We ran r2SCAN on Co2NiPtAl4 (Pmm2) (remark: doubtful) and found that its formation enthalpy is -0.69 eV per atom.
We ran MS-B86bl on hexagonal Hf4AuHgC2 (P-6m2) and found that its formation enthalpy is -0.74 eV per atom.
We ran PET-OMat-S (machine-learned potential) on tetragonal Co2Ni9As (P4/mmm) and found that its formation enthalpy is -0.03 eV per atom.
We ran HSE06 on cubic NbCoCu4 (F-43m) (remark: doubtful: a missing or small moment may come from starting with too little spin, or none) and found that its formation enthalpy is 0.30 eV per atom.
When monoclinic Sn2ZnO2Cl2 (C2/m) is calculated with r2SCAN+rVV10, the formation enthalpy is -1.45 eV per atom.
When tetragonal SrAu2F12 (P-4m2) is calculated with rSCAN (remark: doubtful: it includes the strain energy of another functional's geometry), the formation enthalpy is -1.67 eV per atom.
We ran rev-vdW-DF2 on TiSn2S4Se2 (C2/m) and found that its formation enthalpy is -0.69 eV per atom.
We ran LDA on trigonal NbSnPtS6 (P3m1) (remark: doubtful: it includes the strain energy of another functional's geometry) and found that its formation enthalpy is -0.71 eV per atom.
When rhombohedral Pb4ZnS2Se3 (R-3m) is calculated with r2SCAN+SOC, the formation enthalpy is -0.53 eV per atom.
We ran RPA@r2SCAN on trigonal Ta2W3Mo4 (P-3m1) (remark: doubtful: it includes the strain energy of another functional's geometry) and found that its formation enthalpy is -0.13 eV per atom.
When tetragonal YMnTiSn2 (I-4m2) is calculated with MACE-MPA-0 (machine-learned potential), the formation enthalpy is -0.34 eV per atom.
When tetragonal YTaGe (I4/mmm) is calculated with HSE06 (remark: doubtful: it includes the strain energy of another functional's geometry), the formation enthalpy is -0.68 eV per atom.